formula & system & method & remark & Hf 4f7/2 core ionization energy (relative to the vacuum level of the surface with no adsorbate, calibrated using one experimental peak) [eV] \\
\hline
hydroxylated m-HfO$_2$($\bar{1}$11) with terminal and bridging OH coverages of 2.3 and 2.3 nm⁻² & surface Hf atom (bonded to 6 O, and to O of the adsorbate; 1.8 Å below the adsorbate-free surface's top heavy atom) beside intact adsorbed acetic acid, areal coverage of 0.76 per square nanometer & r²SCAN ΔSCF on r²SCAN+rVV10 geometries & its lab check passed, but had no case like this; its calibration, in a metal, may not carry over; at best metastable, as a reacted form is lower; less sure for a transition metal in a compound & 21.53 \\